Simulation summary

According to DD-RSH-CAM, C on Zr's site in ZrO2 (space group P42/nmc) has a (+2/+4) CTL above the VBM of 2.14 eV, a (+2/+4) CTL below the CBM of 4.53 eV, a (0/+2) CTL above the VBM of 2.52 eV, a (0/+2) CTL below the CBM of 4.15 eV, a (-4/0) CTL above the VBM of 5.17 eV and a (-4/0) CTL below the CBM of 1.49 eV. According to r2SCAN, a Zn atom (bonded to 4 O; to 5 O without the defect; 3.38 Å from the defect) at interstitial H (charge -1; as H on metal; nearest metals Zn at 1.6 Å, Zn at 1.8 Å, In at 2.2 Å, Zn at 2.6 Å and Zn at 3.4 Å) in amorphous In-Zn-O with In:Zn = 1:3 (remark: such values missed their lab check; a learned potential made the glass; usually not the lowest form at this charge; includes a lasting rearrangement of the glass) has a ⁶⁷Zn C_Q of -17.0 MHz and a η<sub>Q</sub> of 0.42. According to HSE06, a missing silicon atom near the interface of pseudomorphic Si<sub>0.75</sub>Ge<sub>0.25</sub> on Si(001) (7.6 Å into the Si0.75Ge0.25 from interface 1, at a site bonded to 1 Ge + 3 Si) (remark: one site in one model) has a total spin magnetization in charge state +2 of 0.00 μ_B and a minimum Si-Ge distance across the vacancy (q = +2) of 3.50 Å. According to HSE06-D3//r2SCAN+rVV10, neopentane adsorbed on α-cristobalite SiO2(101) with 4.9 single silanols per nm² (coverage 0.61 per nm², intact) (remark: the same calculation in r2SCAN+rVV10 missed its lab check) has an electronic adsorption energy ΔE<sub>ads</sub>, exothermic negative of -0.38 eV. According to r2SCAN+rVV10, the 180° domain wall on the (21-30) plane in wurtzite BN (an IDB* with a kink every 2½ cells, whose step moves those kinks, at -2% biaxial strain across the polar axis) has a l<sub>av</sub>(B), domain interior of 1.544 Å, a mean bond length d<sub>av</sub> of B in the domain-wall layer of 1.536 Å and an average B bond length at the saddle point of domain-wall motion of 1.532 Å. According to transition-state theory on r2SCAN+rVV10, the reaction [C5H4N]* + Ru(EtCp)(dmpd) → dmpd* + [C5H4N]Ru(EtCp)* (Ru(EtCp)(dmpd) = (2,4-dimethylpentadienyl)(ethylcyclopentadienyl)ruthenium) at a full inhibitor layer of pyridine (bound by pyridine → C5H4N* + ½ H2; 4.5 per nm²) on bare TiN(100) surface (1.78 nm² cell, gas at 10 Pa) (remark: not checked against measurements; from a constrained structure, not a true saddle; the final products' energy is unknown; with estimated vibrations) has a log10 of the net turnover frequency in s⁻¹ at 150 °C, neglecting competing reactions of -82.8, a log10 of the net turnover frequency in s⁻¹ at 250 °C, neglecting competing reactions of -67.3 and a log10 of the net turnover frequency in s⁻¹ at 350 °C, neglecting competing reactions of -56.7. At the HSE06 level, wurtzite ZnO with 4.17% Mg on the cation sublattice (stress-free, one quasi-random Zn46Mg2O48 cell) (remark: this method missed its lab check) shows a calculated energy gap (counting any defect levels) of 2.6 eV. At the PBEsol (partly with r2SCAN force constants) + T-matrix and Boltzmann transport level, carbon incorporated on the phosphorus sublattice (C<sub>P</sub>) in ZB InP (charge -1, no free-carrier scattering, 1e20 defects/cm³, 300 K, relaxation-time approximation) (remark: the same calculation in r2SCAN missed its lab check on dopants that give free carriers; the defect's scattering is probably a little low) shows a frequency at which the cumulative κ<sub>L</sub> reaches 50% of its total of 1.3 THz and a mean free path below which phonons carry 50% of the heat of 590 nm. At the ωB97M-V without VV10//ωB97X-D3(BJ) level, gaseous CuH2 (name: copper dihydride) (remark: not checked against measurements) shows a mean electronic polarisability at zero frequency of 5.31 Å³. At the DD-RSH-CAM level, interstitial Pd in 4H-SiC (space group P63mc) (remark: a lower state may be missing; less sure for a partly filled d or f shell; this method missed its lab check) shows a (+1/+2) CTL above the VBM of 0.30 eV, a (+1/+2) CTL below the CBM of 3.03 eV, a (0/+1) CTL above the VBM of 1.05 eV and a donor ionization energy (0/+1) of 2.28 eV. According to DD-r2SCAN, interstitial Mn in zinc-blende SiGe (space group F-43m) (an ordered alloy, net spin 5 μB at charge +2 and 4 μB at charge +1) (remark: such barriers missed their lab check, and real ones can be far lower) has a non-radiative electron-capture barrier by Marcus theory, starting from charge state +2 of 1.55 eV, a classical h⁺ capture barrier (CCD curve crossing, q<sub>initial</sub> = +1) of 0.11 eV and a Marcus hole-capture barrier, q = +1 of 0.11 eV. According to r2SCAN+rVV10, a gain peak (mostly the antisymmetric deformation of CH3 bonded to N) in the infrared difference spectrum (after less before, reacting groups only, field normal to the surface, 20 cm-1 line width) of the step SiMe3(NMe2) → SiMe3* + NMe2* on clean α-Al<sub>2</sub>O<sub>3</sub>(0001) surface (1.4 nm² cell) (remark: not checked against measurements; the product may have lower forms) has a ΔI<sub>IR</sub> gained per cell (equal-height single line) of 7.2 km/mol. According to HSE06 on r2SCAN geometries, a Ga atom (bonded to 4 O; 3.85 Å from the defect) at an O vacancy holding one H (charge +1; as H on metal; the missing O was bonded to 1 In, 1 Ga and 1 Zn; nearest metals In at 2.1 Å, Zn at 2.4 Å, Ga at 3.3 Å, In at 3.5 Å and Zn at 3.7 Å) in amorphous InGaZnO4 of low density (5.24 g/cm³) (remark: such values missed their lab check; a learned potential made the glass; includes a lasting rearrangement of the glass) has a NQCC C_Q for Ga-71 of -18.0 MHz. At the a collision-limit estimate on ωB97M-V//PBE0-D3(BJ) level, the gas-phase reaction Zr(OEt)4 → Zr(OEt)3 + OEt (remark: not checked against measurements) shows a log10 of the upper limit to the high-pressure-limit rate constant (s⁻¹) at 200 °C of -30.2, a log10 of the upper limit to the high-pressure-limit rate constant (s⁻¹) at 300 °C of -21.1 and a log10 of the upper limit to the high-pressure-limit rate constant (s⁻¹) at 400 °C of -14.7. At the r2SCAN level, interstitial chlorine diffusion in alpha-BeO (path: the lowest for long-range travel, charge -1) (remark: a rival form or path lies close; not checked against measurements) shows a migration volume (positive if pressure raises the barrier) of 1.0 Å³, a strain derivative of the migration barrier for biaxial strain in the (001) plane (tensile positive) of -125 meV/%, a (∂E<sub>m</sub>/∂ε)_min over orientations, uniaxial stress along [100], tension positive of -136 meV/% and a highest change in migration barrier per unit tensile strain over all orientations, uniaxial stress along [100] of 57 meV/%. According to r2SCAN+rVV10 with HSE06 band edges + a hydrogenic model with r2SCAN's band mass, niobium incorporated on the molybdenum sublattice (Nb<sub>Mo</sub>) in 2H-MoSe<sub>2</sub> (space group P6<sub>3</sub>/mmc, no. 194) (remark: less sure for a partly filled d or f shell; this method missed its lab check) has an acceptor ionization energy (-1/0) of 0.08 eV and a (-1/0) CTL below the CBM of 1.31 eV.